Compound, Symmetry, Case, Theory, Remark, Result
alpha-quartz GeO₂, "P3₁21, trigonal", Y_Ge-Y_Ge pair, HSE06, -, net magnetic moment of the defect with charge 0 0 μ_B
rhombohedral AlLaO₃, -, Hf_Al-Hf_Al pair, HSE06, -, net magnetic moment of the defect with charge +2 0 μ_B
diamond cubic Si, Fd-3m, interstitial F next to interstitial H, HSE06, -, net magnetic moment of the defect with charge 0 0 μ_B
zircon-type ZrSiO₄, -, La_Zr-La_Zr pair, HSE06, -, net magnetic moment of the defect with charge 0 0 μ_B; net magnetic moment of the defect with charge -2 0 μ_B
α-Al₂O₃, -, Hf_Al-Cl_O pair, HSE06, the host may rearrange around Cl_O–Hf_Al(-3); some electrons of Cl_O–Hf_Al(-3) may be the host's own; a lower state of Cl_O–Hf_Al(-3) may be missing, net magnetic moment of the defect with charge -3 1 μ_B
zinc-blende GaSb, F-43m, Be on Ga's site next to a vacancy of Ga, HSE06, Be_Ga–v_Ga can rearrange into a lower defect; another spin is within 0.1 eV, net magnetic moment of the defect with charge -1 1 μ_B
β-Ga₂O₃, -, V_O-Zr_Ga pair, HSE06, -, net magnetic moment of the defect with charge +1 0 μ_B; net magnetic moment of the defect with charge 0 1 μ_B
alpha-quartz SiO₂, "P3₂21, trigonal", N_O-F_O pair, HSE06, -, net magnetic moment of the defect with charge +2 2 μ_B
monoclinic ZrO2, P21/c, Ge on Zr's site next to Si on Zr's site, HSE06, some electrons of Ge_Zr–Si_Zr(-4) may be the host's own; a level of Ge_Zr–Si_Zr may be missing, net magnetic moment of the defect with charge -4 0 μ_B